At the r2SCAN meta-GGA level, Hf3TiNi6 (Amm2) shows an enthalpy of formation of -0.43 eV atom⁻¹.

According to r2SCAN meta-GGA, Ba₃GeO (Pm-3m) has an enthalpy of formation of -1.48 eV atom⁻¹.

According to DFT (PBEsol), LiInGeSe₄ (I-4) has an enthalpy of formation of -0.58 eV atom⁻¹.

At the DFT (PBEsol) level, CaVS3 (Pnma) shows an enthalpy of formation of -1.33 eV atom⁻¹.

At the OFR2 level, K₄Sn₄As₂BiSb (I4mm) (remark: doubtful: it includes the strain energy of another functional's geometry) shows an enthalpy of formation of -0.22 eV atom⁻¹.

According to WC, BaPbSnBiO6 (F-43m) (remark: doubtful: it includes the strain energy of another functional's geometry) has an enthalpy of formation of -1.61 eV atom⁻¹.

At the optB88-vdW level, HfZr₂Ru₄Ge₂Si₂ (Immm) (remark: doubtful: it includes the strain energy of another functional's geometry) shows an enthalpy of formation of -0.62 eV atom⁻¹.

At the DFT (PBEsol) level, Rh₄CoPtAl₆ (P4/mmm) shows an enthalpy of formation of -0.98 eV atom⁻¹.

According to HSE06 hybrid DFT, Nb₃GaC₂ (P6₃/mmc) has an enthalpy of formation of -0.72 eV atom⁻¹.

According to PET-OMat-S (machine-learned potential), Sn3Ge2Si7 (Cm) has an enthalpy of formation of 0.12 eV atom⁻¹.

At the r2SCAN meta-GGA level, MgCo3V4O12 (Im-3) shows an enthalpy of formation of -2.16 eV atom⁻¹.

According to r2SCAN meta-GGA, CrCu₃ (Pm-3m) (remark: not the ground state) has an enthalpy of formation of 0.16 eV atom⁻¹.

At the SevenNet-l3i5 (machine-learned potential) level, Ru₇Al (I4/mmm) shows an enthalpy of formation of -0.05 eV atom⁻¹.

According to DFT (PBEsol), Cu₂CdZrTe₄ (Aem2) has an enthalpy of formation of -0.22 eV atom⁻¹.

According to MACE-MPA-0 (machine-learned potential), NaBaCdBi (F-43m) has an enthalpy of formation of -0.49 eV atom⁻¹.

At the SevenNet-0 (machine-learned potential) level, YGaF₆ (Fm-3m) shows an enthalpy of formation of -3.34 eV atom⁻¹.

According to DFT-LDA, Hf4CdC2As (P-6m2) has an enthalpy of formation of -0.83 eV atom⁻¹.

At the HSE06 hybrid DFT level, Pd6CoPtNi4 (Amm2) (remark: doubtful: it includes the strain energy of another functional's geometry) shows an enthalpy of formation of -0.22 eV atom⁻¹.

According to optB88-vdW, Tl₂CaMn₂Te₄ (C2/m) (remark: doubtful: it includes the strain energy of another functional's geometry) has an enthalpy of formation of -0.57 eV atom⁻¹.

At the r2SCAN meta-GGA level, ordered CdMnSe₀.₅Te₁.₅ (P3m1) shows an enthalpy of formation of -0.62 eV atom⁻¹.

According to HSE06 hybrid DFT, In₂AlP₂As (Cm) (remark: doubtful: it includes the strain energy of another functional's geometry) has an enthalpy of formation of -0.45 eV atom⁻¹.

According to r2SCAN+D3(BJ), CsCuF₆ (R-3) (remark: doubtful: it includes the strain energy of another functional's geometry) has an enthalpy of formation of -1.58 eV atom⁻¹.

According to DFT (PBEsol), KMnVF6 (P312) has an enthalpy of formation of -2.62 eV atom⁻¹.

At the SevenNet-0 (machine-learned potential) level, RuFeCu4 (Pmmm) shows an enthalpy of formation of 0.21 eV atom⁻¹.